V2NbMoO8 (Cmmm), +1% biaxial strain in the (100) plane by PBE → maximum distance from O to its first-shell neighbors 2.042 Å, ε_⊥ (normal to the (100) plane) -0.327 %
orthorhombic Cr₂HfZrN₄ (Cmmm) by SevenNet-l3i5 (machine-learned potential) → cell volume per atom 10.8 Å³ per atom
delta′-Ti₂N, (001) biaxial strain, ε = +3% by LDA (VWN) → total density of states (TDOS) at E_F 0.512 states/eV per atom
cubic Ba₂TiSiO₆ (Fm3̄m) by HSE06 → calculated band gap 3.75 eV
K2NaYF6 (Fm-3m) by r2SCAN → cell volume per atom 16.7 Å³ per atom
orthorhombic WMoO₆ (Pmm2), +2.4% (001) biaxial strain, out-of-plane dimension fixed by PBE → ⟨σ_∥⟩ (tension positive) 10.68 GPa
tetragonal Fe₂Ni (I4/mmm), at 4.5 gigapascals by PBEsol → magnetization M 1.75 μ_B/atom
orthorhombic GeSi₂O₆ (C222), +2% [001] uniaxial strain by vdW-DF-cx → calculated band gap 4.64 eV